HSE06 on r2SCAN geometries gives a Zn atom (bonded to 4 O at 1.90 to 2.11 Å) in amorphous In-Ga-Zn-O (In:Ga:Zn = 1:1:2) (quenched, defect-free, sample ID 1) (remark: such values missed their lab check; a learned potential made the glass) a zinc-67 quadrupolar coupling C_Q of -25.1 MHz.